Simulation summary

At the DFT-r2SCAN level, KTa4BTe4 in Ima2 shows a shear modulus G of 11 GPa and an elastic modulus of 29 GPa.

According to DFT-r2SCAN, Ta2Cs3As4O12Cl in P2_1/c has a shear modulus G of 16 GPa and an elastic modulus of 39 GPa.

At the DFT-r2SCAN level, Pt2NiSc3 in P-3m1 shows a shear modulus G of 45 GPa and an elastic modulus of 121 GPa.

At the r²SCAN+rVV10 level, GaB4As5 in C2 shows a shear modulus G of 107 GPa and an elastic modulus of 249 GPa.

At the r²SCAN+rVV10 level, ZnPd(BO3)2 in R-3 shows a shear modulus G of 84 GPa and an elastic modulus of 217 GPa.

At the DFT-r2SCAN level, strontium orthovanadate in R-3 shows a shear modulus G of 39 GPa and an elastic modulus of 102 GPa.

At the r²SCAN+rVV10 level, Ni3InN in Pm-3m shows a shear modulus G of 75 GPa and an elastic modulus of 201 GPa.

According to DFT-r2SCAN, Ni2TaLaSi2 in P-3m1 has a shear modulus G of 68 GPa and an elastic modulus of 174 GPa.

According to DFT-r2SCAN, Rb3Y18Sn4Se17 in Cm has a shear modulus G of 32 GPa and an elastic modulus of 81 GPa.

According to DFT-r2SCAN, AlMgLiP2 in P2_1/c has a shear modulus G of 21 GPa and an elastic modulus of 54 GPa.

According to DFT-r2SCAN, CoVP in P-62m has a shear modulus G of 142 GPa and an elastic modulus of 352 GPa.

According to r²SCAN+rVV10, CsRh4Ge3 in P4/nmm has a shear modulus G of 30 GPa and an elastic modulus of 77 GPa.

At the DFT-r2SCAN level, TcW7TaLu15O48 in P1 shows a shear modulus G of 85 GPa and an elastic modulus of 219 GPa.

At the DFT-r2SCAN level, NaTa12Nb4W5TeSe in P4mm shows a shear modulus G of 49 GPa and an elastic modulus of 132 GPa.

According to DFT-r2SCAN, Pd3Ag in Pm-3m has a shear modulus G of 49 GPa and an elastic modulus of 133 GPa.

According to r²SCAN+rVV10, KCu2PSe4 in P3121 has a shear modulus G of 27 GPa and an elastic modulus of 67 GPa.

According to r²SCAN+rVV10, Hf3KN4 in R-3m has a shear modulus G of 102 GPa and an elastic modulus of 254 GPa.

According to DFT-r2SCAN, WC-type zirconium monotelluride has a shear modulus G of 58 GPa and an elastic modulus of 147 GPa.

At the DFT-r2SCAN level, Pt2IrNi3 in C2/m shows a shear modulus G of 120 GPa and an elastic modulus of 308 GPa.

At the DFT-r2SCAN level, NbRhSi in Pnma shows a shear modulus G of 125 GPa and an elastic modulus of 319 GPa.

At the DFT-r2SCAN level, WMo3N6 in P63/mcm shows a shear modulus G of 199 GPa and an elastic modulus of 479 GPa.

At the DFT-r2SCAN level, GdNaGe38Se8S32 in P1 shows a shear modulus G of 17 GPa and an elastic modulus of 40 GPa.

According to DFT-r2SCAN, Sc4SnS3 in Pnnm has a shear modulus G of 44 GPa and an elastic modulus of 114 GPa.

At the DFT-r2SCAN level, Ru2GdSi in Cmcm shows a shear modulus G of 52 GPa and an elastic modulus of 141 GPa.

According to r²SCAN+rVV10, BiLa7O12 in Pa-3 has a shear modulus G of 41 GPa and an elastic modulus of 110 GPa.

At the DFT-r2SCAN level, Ti2Si in P-62m shows a shear modulus G of 89 GPa and an elastic modulus of 222 GPa.

At the DFT-r2SCAN level, ZrSc5N6 in C2/m shows a shear modulus G of 173 GPa and an elastic modulus of 412 GPa.

According to DFT-r2SCAN, FeCoN2 in P-4m2 has a shear modulus G of 53 GPa and an elastic modulus of 141 GPa.

According to r²SCAN+U, HfThCu7Ba16Te7O48 in Amm2 has a shear modulus G of 50 GPa and an elastic modulus of 131 GPa.

According to DFT-r2SCAN, SnOs4Hf3 in Im-3m has a shear modulus G of 131 GPa and an elastic modulus of 332 GPa.

According to r²SCAN+rVV10, gray tin (elemental tin) has a shear modulus G of 25 GPa and an elastic modulus of 64 GPa. As measured, Sn (I41/amd) has a shear modulus of 20 GPa. As measured, Sn (β, I41/amd) has a Young's modulus of 50 GPa.

At the r²SCAN+rVV10 level, GeNb3S6 in P6_3/mcm shows a shear modulus G of 52 GPa and an elastic modulus of 124 GPa.